LiPr2(CN2)2F3 (space group C2/c) / r2SCAN / hole mass (normal to the bc plane): 2.9 m_e / hole mass (along b): 7.6 m_e / hole mass (along c): 12 m_e
Ti-Rh-Al compound Ti6Rh2Al (space group C2/m) / r2SCAN / states at the Fermi level per eV per atom of its element (Ti 3d): 1.06 / states at the Fermi level per eV per atom of its element (Rh 4d): 0.40 / states at the Fermi level per eV per atom of its element (Al 3p): 0.31
Rb3Pb2NpSe6 (space group C2/m) / r2SCAN+rVV10 / energy of formation: -1.21 eV per atom
CaGa2TeO6 (space group C2/c) / HSE06 / theoretical least direct gap: 4.38 eV / theoretical band gap with spin-orbit coupling: 4.33 eV / theoretical least direct gap with spin-orbit coupling: 4.35 eV
cesium gold titanium selenide (CsAuTiSe3) (space group C2/m) / r2SCAN+rVV10 / nearest neighbours (Ti–Se): 2.38 Å / nearest neighbours (Au–Se): 2.43 Å / nearest neighbours (Cs–Se): 3.72 Å
tungsten chromium boride (WCrB) (space group Pnma) / r2SCAN / net moment: 0.00 μB per atom
Cs2UAs2S6 (space group C2/m) / r2SCAN+rVV10 / hole mass (along b): 0.95 m_e / hole mass (at 2° from c): 1.3 m_e / hole mass (at 2° from the normal to the bc plane): 12 m_e
HgTcO4Cl (space group C2/m) / r2SCAN+rVV10 / quadrupole coupling size (Cl): 47.1 MHz / highest NQR line (Cl): 23.7 MHz